Simulation summary

With PBEsol, we obtain for LaCoNiAs2 (space group I-4m2) a DOS within ~0.2 eV of E_F of 0.908 states/eV per atom, a spin polarisation near the Fermi level of -41.24 %, a G_VRH of 43.12 GPa, a Young's modulus E in the Hill approximation of 114.8 GPa, an elastic modulus C11 of 218.1 GPa and an elastic modulus C12 of 64.27 GPa.

Calculations on Zn₂ScPd₂ (space group C2/m, #12) (using the Mg₂ScPd₂ cell parameters) with HSE12 yield a DOS within ~0.2 eV of E_F of 0.310 states/eV per atom.

With r2SCAN, we obtain for BaSrPd₂Ga₂Sn₄ (space group Amm2, #38) a DOS within ~0.2 eV of E_F of 0.351 states/eV per atom.

Calculations on Ta₂NbSi (space group Ama2, #40) with r2SCAN yield a DOS within ~0.2 eV of E_F of 1.081 states/eV per atom.